Computed values

compound & theory & result \\
\hline
Be hopping along Si³⁺-O-Si³⁺ at a Si(111)/SiO2 interface, model E (across 1: Si-O-Si 114°) at -1.5% strain & PET-MAD (a learned potential) & E_form vs. the atom in crystalline Si 0.187 eV; migration energy 0.758 eV \\
Si⁰–Si¹⁺–O migration step of silicon at the boundary between (110)-oriented silicon and SiO₂ (structural model A, entry 60, 2.45 Å Si–Si separation, 150° Si–O–Si angle) with the structure strained by -0.1% & PET-MAD (a learned potential) & E_form vs. the atom in crystalline Si 3.00 eV; energy after the jump minus energy before -0.811 eV \\
O diffusion along the Si⁰–Si²⁺–NH pathway (NH in place of O) at the Si(001)/SiO₂ interface under +2.0% strain (model B, entry 9, Si–Si bond length 2.33 Å, Si–O–Si bond angle 137°) & r2SCAN (VASP, on a learned potential's structure, mesh: 2) & E_form vs. the atom in crystalline Si -0.906 eV; energy after the jump minus energy before 4.06 eV \\
As jump along Ge-O-Si(IV), with Ge substituted for Si(III), across Si-O-Si linkage no. 33 (149°) in model A of the Si(111)–SiO₂ interface at a strain of -5.0% & HSE06 (CP2K, on a learned potential's structure, spin orbit: False) & E_form vs. the atom in crystalline Si 2.35 eV; energy after the jump minus energy before 1.54 eV \\
Al migration along Si³⁺–O–Si³⁺ at the Si(110)/SiO₂ interface (model E, across site 21, ∠Si–O–Si = 139°) & PET-MAD (a learned potential) & E_form vs. the atom in crystalline Si 2.34 eV; energy after the jump minus energy before -0.279 eV \\
interfacial As diffusion step in Si(001)/SiO₂ (model B, entry 21, path Si⁰→Si²⁺→O, r(Si-Si) = 2.35 Å, θ(Si-O-Si) = 142°, strain = -1.2%) & HSE06 & E_form vs. the atom in crystalline Si 2.21 eV; energy after the jump minus energy before 1.34 eV; migration energy 2.56 eV \\
N hopping along Si⁰-Si¹⁺-O at a Si(111)/SiO2 interface, model A (entry 50: Si-Si 2.40 Å, Si-O-Si 142°) & PET-MAD (a learned potential) & E_form vs. the atom in crystalline Si -1.59 eV; energy after the jump minus energy before 3.12 eV \\
Sb hopping along Si⁰-Si²⁺-O at a thick Si(001)/SiO2 interface, model C (entry 30: Si-Si 2.33 Å, Si-O-Si 141°) & HSE06 & E_form vs. the atom in crystalline Si 3.44 eV; energy after the jump minus energy before -0.0735 eV; migration energy 1.48 eV \\